entrance-channel complex of the gas-phase Rh(NH2)2Cl + NH3 → Rh(NH2)3 + HCl protolysis, singlet by ωB97X-D3(BJ) → Rh–Cl separation for the bond that undergoes scission in the reaction 2.33 Å, MBO of the Rh–Cl bond that breaks in the reaction 0.74, H–N separation for the bond that undergoes scission in the reaction 1.02 Å, MBO of the H–N bond that breaks in the reaction 0.96, Rh-N internuclear distance for the bond formed in going from reactants to products 2.14 Å, Mayer bond order of the new Rh–N bond made by the reaction 0.43
cassiterite (tin dioxide), substitutional vanadium on the tin site, net spin 1 μB at charge 0 and 2 μB at charge -1 by r²SCAN (remark: one charge would lose its carrier to a band; such values missed their lab check) → relaxation energy in charge state 0, from the equilibrium geometry of charge state -1 0.76 eV, Huang–Rhys factor in charge state 0, starting from the geometry of charge state -1 11, ħΩ (charge 0, 0/-1 configuration coordinate) 66 meV, ħΩ (charge -1, 0/-1 configuration coordinate) 64 meV, spectral width of the emission at T = 0 K (h⁺ capture, initial q = -1) 0.54 eV
Cl-passivated 2×1 Si(100) surface with each dimer atom capped by a single Cl, one impact of a neutral 50 eV Ar atom, incident at 55° from the normal, on a line that passes 0.91 Å from Cl 1.9 Å above the top and 1.65 Å from Si 1.2 Å below the top, slab at 0 K, depths below the host's highest atom, negative above it by r²SCAN molecular dynamics (remark: one trajectory, not a mean) → depth z of the projectile 0.8 fs into the simulation -5.57 Å, depth z of the projectile 5 fs into the simulation -5.20 Å, depth z of the projectile 9.2 fs into the simulation -4.83 Å, depth z of the projectile 13.4 fs into the simulation -4.45 Å, depth z of the projectile 17.6 fs into the simulation -4.08 Å, depth z of the projectile 21.7 fs into the simulation -3.71 Å
one adsorbed antimony atom at a step with a triangular microfacet (B type) on the (0001) surface of hafnium by transition-state theory on PBEsol (remark: the same calculation in r2SCAN+rVV10 missed its lab check on barriers; only a scale, as the barrier is under 3 kT) → terrace hopping rate per path at 250 °C 2e+11 s⁻¹, terrace hopping rate per path at 400 °C 3.2e+11 s⁻¹
ZnO (wurtzite), Ca content 25% of cation sites, (0001) film at +3% biaxial strain, one quasi-random Zn36Ca12O48 cell, single domain by LDA (remark: not checked against measurements) → e33 piezoelectric coefficient 2.11 C/m2, e31 piezoelectric coefficient -0.46 C/m2, e15 piezoelectric coefficient -0.31 C/m2, e31,f piezoelectric coefficient of a substrate-clamped film -2.14 C/m2
interstitial oxygen in low-density amorphous InGaZnO4 (4.75 g/cm³), at a site where it rests at charge 0 as a peroxide ion, with O bonded to Zn at 1.92 Å, In at 2.20 Å, and O bonded to In at 2.14 Å, In at 2.31 Å by HSE06 (remark: a learned potential made the glass; not checked against measurements, and a related check on crystals missed; a single hole may be bound too weakly; one site in one model; includes a lasting rearrangement of the glass) → effective correlation energy U_eff -1.07 eV
F-terminated wurtzite ZnO(10-10) with 11.9 F/nm², ligand transfer F* + WCl6 → Cl* + WFCl5, which hands Cl to a top Zn atom (originally bonded to 4 F and 1 O), 1.34 nm² cell by r²SCAN+rVV10 (remark: not checked against measurements; the surface is metastable, as it has a lower form) → pre-reaction adsorption energy, negative for a bound state -0.63 eV, net reaction energy including product desorption, relative to the separated reactants -0.80 eV, E(adsorbed products) − E(separated reactants) -1.05 eV, product desorption energy 0.25 eV
dissociation of adsorbed CH3OH into adsorbed CH2OH and H on the Ir(111) surface precovered with 1.9 MeCp ligands per nm², 1.61 nm² cell by harmonic transition-state theory on RPBE//rev-vdW-DF2 → log10 kf(200 °C) in s⁻¹ 0.6, log10 kf(300 °C) in s⁻¹ 2.5, log10 kf(400 °C) in s⁻¹ 3.8, log10 of the reverse rate constant in s⁻¹ at 300 °C, per site at unit coverages 6.7
the reaction Ru(cod)(CO)3* → Ru(cyclo[CCH2CH2CHCHCH2CH2CH])(CO)3* + H* on Ru(0001) precovered with 7.5 O per nm², 1.59 nm² cell, cod: 1,5-cyclooctadiene by harmonic transition-state theory on rev-vdW-DF2 (remark: this method missed its lab check on clean surfaces' barriers; a ligand is bound by another atom than usual; may be too fast, as any rise to the separated fragments isn't counted) → log10 kf(200 °C) in s⁻¹ 7.0, log10 kf(300 °C) in s⁻¹ 8.0, log10 kf(400 °C) in s⁻¹ 8.7
zirconium silicate (I41/amd, tetragonal), substitutional nitrogen on the oxygen site complexed with substitutional nitrogen on the oxygen site (NO–NO), charge -1, spin 1/2, about C1 symmetry, nucleus: Zr with 2 N at 2.04 to 2.26 Å and 6 O at 2.17 to 2.38 Å, 2.26 Å from the atom with the most spin by DD-PBE0 on HSE06 geometries (remark: this charge is never the stable one) → CQ(⁹¹Zr) -43.3 MHz, ∫(ρ↑ − ρ↓) dV over the atom's Voronoi cell -0.023 electrons
HZO (Pc, monoclinic), substitutional strontium on the hafnium site complexed with substitutional tungsten on the hafnium site (SrHf–WHf), polar orthorhombic phase, Hf and Zr in alternate (001) planes, charge +1, spin 1/2, about C1 symmetry, nucleus: O with 2 Hf at 2.02 to 2.15 Å and 1 Zr at 2.16 Å, 4.56 Å from the atom with the most spin by r²SCAN on HSE06 geometries (remark: this charge is never the stable one) → CQ(¹⁷O) 1.34 MHz, ∫(ρ↑ − ρ↓) dV over the atom's Voronoi cell 0.026 electrons
TiN/o-HfO2/TiN stack in short circuit ((001)-oriented Pca2_1 film, Ti-terminated (111) electrodes), 8 cation planes thick, rock-salt TiN strained to fit the film, abrupt single-domain model, polarization counted from cubic fluorite, with 1 O removed for each outermost cation at its top interface, at the bottom electrode by PBEsol with a finer k-mesh on r²SCAN+rVV10 geometries (remark: the same calculation in r2SCAN+rVV10 missed its lab check; electrons in the film probably pin an interface's barrier; includes any change in the interface's bonding) → ΔφBn on switching P from pointing toward the electrode to pointing away from it -0.25 eV
gallium arsenide, substitutional selenium on the arsenic site complexed with a missing arsenic atom (SeAs–VAs), net spin 0 μB at charge +2 and 1 μB at charge +1 by DD-r²SCAN (remark: one charge is never the lowest (negative U); the pair isn't bound at some charges) → ΔQ in the one-dimensional configuration coordinate diagram (+2/+1) 8.23 amu^½ Å, largest atomic displacement between the +2 and +1 charge states 0.70 Å
CH3CH(CH3)OH adsorbed on Rh(111) precovered with 1.9 (EtCp) per nm², 1.57 nm² cell by RPBE//rev-vdW-DF2 (remark: the same calculation in rev-vdW-DF2 missed its lab check on clean surfaces) → energy of adsorption (negative = exothermic) 0.06 eV
amorphous indium gallium zinc oxide with an atomic ratio of In:Ga:Zn = 2:1:2, O atom (bonded to 2 In and 1 Zn; 2.95 Å from the defect) at an O vacancy (charge +2; the missing O was bonded to 2 In, 1 Ga and 1 Zn; nearest metals Zn at 2.0 Å, Ga at 2.5 Å, In at 2.6 Å, In at 2.7 Å and Ga at 2.8 Å) by HSE06 on r²SCAN geometries (remark: such values missed their lab check; a learned potential made the glass) → ¹⁷O NMR quadrupolar coupling parameter C_Q 5.75 MHz
hydroxylated m-HfO2(-111) (2.3 terminal OH and 2.3 μ-OH per nm²), band of the O-H stretch of OH bonded to Hf and Zr (one mode per cell) at the reacting site after the step O-H* + ZrCl4 → O-ZrCl3* + HCl, 1.3 nm² cell by r²SCAN+rVV10 (remark: not checked against measurements; the product may have lower forms) → IR intensity per cell with the field normal to the surface 1.3 km/mol
Bi_3 cluster supported on a MoTe2 monolayer, lowest form found, unreacted with the surface by GGA-PBEsol (remark: the same calculation in r2SCAN+rVV10 missed its lab check) → average adatom–adatom binding energy per atom of the cluster, isolated-adatom reference (positive = attractive) 1.61 eV, detachment energy of one atom to an isolated adatom 2.35 eV, per-atom atomisation energy of the adsorbed cluster into gas-phase atoms, leaving the clean slab 2.07 eV
initially bare α-quartz SiO2(0001), closed by siloxane bridges, after replacing 3.5 O per nm² by S, 1.44 nm² cell by r²SCAN+rVV10 → average Bader charge, before surface modification, on surface Si atoms that receive 1 added S 3.35 e, Q_Bader (mean, after modification) of surface Si bonded to 1 added S 3.23 e, dbb(Si–O), mean over intact back bonds, before modification, surface Si bonded to 1 added S 1.611 Å, mean d(Si–O) of intact back bonds, post-modification, surface Si with 1 added S 1.621 Å
gallium zinc oxide (amorphous, 5 Ga per 1 Zn), Ga atom (bonded to 4 O at 1.83 to 1.85 Å), defect-free, quenched sample 8 by r²SCAN (remark: such values missed their lab check; a learned potential made the glass) → ⁷¹Ga quadrupole coupling constant (C_Q) -18.6 MHz, EFG asymmetry parameter η 0.05
indium gallium oxide (amorphous, 1 In per 5 Ga), O atom (of those within 4 Å) whose 1s level changes most at an O vacancy (charge +2) by r²SCAN ΔSCF (remark: not checked against measurements; a learned potential made the glass; without the cell's charged background, about 0.2 eV higher per unit of positive charge; some sites aren't minima in HSE06; most sites include a lasting rearrangement of the glass) → average O 1s BE shift for the 6 sites with 1 In and 2 Ga nearest neighbors (vs. the O mean in the defect-free film) 0.25 eV
gallium zinc oxide (amorphous, 1 Ga per 5 Zn), O atom (bonded to 4 Zn; 3.55 Å from the defect) at an O vacancy holding two H (charge 0; as two H on metals; the missing O was bonded to 1 Ga and 3 Zn; nearest metals Ga at 1.6 Å, Zn at 2.1 Å, Zn at 2.2 Å, Zn at 3.0 Å and Zn at 3.5 Å) by LAK on r²SCAN geometries (remark: such values missed their lab check; a learned potential made the glass; includes a lasting rearrangement of the glass) → ¹⁷O NMR quadrupolar coupling parameter C_Q 3.33 MHz
bare Ta(110), Al atom (in CH3Al; bonded to C, and to 4 Ta of the surface) of the adsorbed product of the step AlMe2* → AlMe* + Me* (earlier: AlMe3 monomer dissociates at its bond to Me), coverage 0.81 per nm² by r²SCAN ΔSCF on r²SCAN+rVV10 geometries (remark: not checked against measurements; the product may have lower forms) → core-level Al 2p3/2 binding-energy shift (relative to Al bonded to 3 C in gaseous AlMe3, after adding the adsorbate-free surface's work function) -2.54 eV, initial-state part of the Al 2p3/2 shift (relative to Al bonded to 3 C in gaseous AlMe3, after adding the adsorbate-free surface's work function) 1.23 eV, final-state (screening) part of the Al 2p3/2 shift (relative to Al bonded to 3 C in gaseous AlMe3, after adding the adsorbate-free surface's work function) -3.77 eV
bare monoclinic ZrO2(001) slab, etch step *Zr + *OH + HBr(g) → *Zr-Br + H2O(g) (HBr turning OH into H2O; once the site has reacted with 1 HBr), 1.07 nm² cell by HSE06-D3(BJ)//r²SCAN+rVV10 (remark: the surface is metastable, as it has a lower form) → calculated initial thin-slab band gap including surface states 4.85 eV, highest occupied orbital energy of the initial slab on the absolute vacuum scale -8.16 eV, LUMO level of the slab before the etch step (E_vac = 0) -3.30 eV
clean Co(0001) surface, surface Co atom (bonded to 9 Co, and to Ga of the adsorbate; level with the adsorbate-free surface's top heavy atom; one of 2 alike) beside intact adsorbed GaMe3, coverage 1.19 per nm² by r²SCAN ΔSCF on r²SCAN+rVV10 geometries (remark: its lab check passed, but had no case like this; at best metastable, as a reacted form is lower; about the mean of a spin-split line) → Co 2p3/2 BE shift from the substrate signal -0.09 eV, initial-state part of BE(Co 2p3/2) − BE(substrate Co 2p3/2) -0.12 eV, final-state (screening) contribution to the Co 2p3/2 binding energy shift from the substrate line 0.03 eV
amorphous In-Zn oxide (In:Zn = 1:5), O atom (bonded to 1 In and 3 Zn at 1.84 to 2.16 Å), defect-free, quenched sample 3 by r²SCAN (remark: such values missed their lab check; a learned potential made the glass) → ¹⁷O NMR quadrupolar coupling parameter C_Q 1.28 MHz, EFG asymmetry parameter η 0.04
NH2/NH-terminated β-Si3N4(10-10) (4.5 NH2 nm⁻², 4.5 NH nm⁻²), band of the wag of NH2 bonded to Hf and Si (mixed with the symmetric N-C stretch of CH3 bonded to N; one mode per cell) at the reacting site after the step N-H* + Hf(NMe2)4 → N-Hf(NMe2)3* + HNMe2, 1.3 nm² cell by r²SCAN+rVV10 (remark: such values missed their lab check in r2SCAN+rVV10; the product may have lower forms) → wave number (harmonic) 982 cm^-1
reactant complex of the gas-phase ligand exchange Hf(N(CH3)2)3Cp + AlH3 → HfH(N(CH3)2)3 + AlH2Cp, singlet by ωB97X-D3(BJ) → Hf–C separation for the bond that undergoes scission in the reaction 2.49 Å, MBO of the Hf–C bond that breaks in the reaction 1.81, Al–H separation for the bond that undergoes scission in the reaction 1.66 Å, MBO of the Al–H bond that breaks in the reaction 0.58, Hf-H internuclear distance for the bond formed in going from reactants to products 2.11 Å, Mayer bond order of the new Hf–H bond made by the reaction 0.36
amorphous indium gallium zinc oxide with an atomic ratio of In:Ga:Zn = 10:1:1, In atom (with a share of the trapped electrons; neighbours O at 2.19, 2.23, 2.27 and 2.29 Å; nearest metal In at 3.10 Å; 3.23 Å from the defect) at interstitial H (charge -1; as a hydroxyl; nearest metals In at 2.7 Å, In at 2.8 Å, Zn at 2.9 Å, In at 3.2 Å and In at 3.3 Å) by r²SCAN (remark: not checked against measurements; a learned potential made the glass; it may ionize in a larger cell; metals trap two of the electrons, and in HSE06 such forms are almost never as stable as charge +1; without the cell's charged background, about 0.2 eV higher per unit of positive charge; with the core hole its sign may differ) → initial-state In 1s binding energy relative to the average for indium in the defect-free film 0.31 eV, In 1s binding energy shift in the initial-state approximation, relative to the same atom without the defect 0.12 eV
zinc-blende InP (F-43m), C on P's site next to C on P's site, charge +1, spin 1/2, about Cs symmetry, nucleus: P with 4 In at 2.54 to 2.61 Å, 4.88 Å from the atom with the most spin, mean of 2 alike by r²SCAN on HSE06 geometries (remark: this charge is never the stable one) → ∫(ρ↑ − ρ↓) dV over the atom's Voronoi cell 0.033 electrons
rs-AlN with 25 cation% Ca and 25 cation% Ge, stress-free, one quasi-random Al24Ca12Ge12N48 cell by r²SCAN+rVV10 → effective coordination number of nitrogen 4.0, average bond length lav of N 2.012 Å
CuInP2S6-type monolayer of AgBiP2Se6 in its polar form, the polar form is taken with its dipole pointing up, doped by two symmetric gates, carriers at 300 K, atoms held fixed, steps are vacuum above minus below, each extrapolated to the plane midway between the outermost atoms by r²SCAN+rVV10 (remark: not checked against measurements) → ΔV at nh = 10×10¹³ cm⁻² 58.9 mV, ΔV at nh = 3×10¹³ cm⁻² 73.0 mV, ΔV at nh = 1×10¹³ cm⁻² 76.7 mV, ΔV (undoped) 78.3 mV, potential step ΔV at 1×10¹³ cm⁻² electron doping 80.0 mV, potential step ΔV at 3×10¹³ cm⁻² electron doping 82.2 mV
molybdenum phosphide (P-6m2, hexagonal), dissolved Zr, rich limits set by the pure elements or spontaneous vacancies, ignoring other compounds by r²SCAN (remark: this method missed its lab check; this route is in doubt) → equilibrium activation energy Q for diffusion via Mo vacancies in the Mo-rich limit, measured from its lowest-energy site 6.28 eV, Q (V_Mo mechanism, equilibrium, P-rich, from the most stable site) 4.87 eV